Within r2SCAN+rVV10, SrMgH₄ (0 1 0) (Cmc2₁, orthorhombic) (d_slab = 13.3 Å) (remark: doubtful: it includes the strain energy of another functional's geometry) is found to have a surface energy σ of 0.47 J/m^2.
Within HSE12, CdZn₂STe₂ (112̄0) (P3m1, trigonal) (d_slab = 8.5 Å) is found to have an ionization potential of 6.16 eV.
Within BEEF-vdW, FeNiSe₄ (0 0 1) (P2₁/c, monoclinic) (d_slab = 11.5 Å) (remark: doubtful) is found to have an electron work function of 4.97 eV.
The (11-20) surface of MgHgZn2Te4 (P3m1) (11.0 Å film) was studied in PBEsol, where its ionization potential equals 5.18 eV.
Within PET-OMat-S (machine-learned potential), Hg₃SSe₂ (Cc, monoclinic) is found to have a lowest optical phonon frequency at Γ (imaginary shown as negative) of 22.82 1/cm.
The (0001) surface of Mg3YSc3 (P63/m) (7.8 Å film) was studied in HSE06, where its mean density of states in a window of roughly ±0.2 eV centred on E_F equals 1.260 states/eV per atom.
Within rev-vdW-DF2, tin substituting for arsenic in skutterudite LaRu₄As₁₂ (1/24 substitution) is found to have a mean density of states in a window of roughly ±0.4 eV centred on E_F of 0.426 states/eV per atom.
Within HSE06, K₂Mn₃S₄ (P2/c, monoclinic) (remark: not the ground state) is found to have a calculated widest gap in the density of states around E_F of 2.410 eV, a calculated energy gap between occupied and unoccupied states of 2.410 eV and a maximum local spin moment of 4.468 Bohr magnetons.
Within PBEsol, S substituting for O in SrB2MnO6 (R-3) (1 in 24) is found to have a M_tot per cell of 12 Bohr magnetons and a maximum local spin moment of 2.550 Bohr magnetons.
Within AM05, PbSnS₂ (P1̄, triclinic) is found to have a calculated energy gap between occupied and unoccupied states of 0.105 eV.
Within HSE06, a neutral aluminum vacancy in ScTiCu₄GaAl (P4/mmm, tetragonal) (vs. pure elements, 32 atoms/cell) (remark: doubtful: it includes the strain energy of another functional's geometry) is found to have an E_f of 3.06 eV.
TiTaCo₂Al₄ (P4mm, tetragonal) was studied in PBEsol, where its V/N equals 14.3 A^3/atom.
Within LDA, ordered Zr₀.₅Ti₁.₅N (0 1 0) (Amm2, orthorhombic) (d_slab = 3.5 Å) is found to have an electron work function of 3.87 eV.
Fe₄CoPd₂Ni (P4mm, tetragonal) was studied in PBEsol, where its mean density of states in a window of roughly ±0.2 eV centred on E_F equals 0.850 states/eV per atom, its spin polarization near E_F equals -62.91 %, its shear modulus (VRH average) equals 83.53 GPa, its Young's modulus (Voigt–Reuss–Hill average) equals 220.5 GPa, its elastic constant C11 equals 325.9 GPa and its elastic constant C12 equals 94.50 GPa.
A (101̄0) thin film of ScPtSn (roughly 8 angstroms thick) was studied in vdW-DF-cx, where its mean density of states in a window of roughly ±0.2 eV centred on E_F equals 0.853 states/eV per atom.
Within PBEsol, bromine substituting for germanium in LT-TiPtGe (1/8 substitution) (remark: doubtful: the moment doesn't fit the electron count, so bands are partly filled on this k-mesh) is found to have a M_tot per cell of 0.541 Bohr magnetons and a maximum local spin moment of 0.074 Bohr magnetons.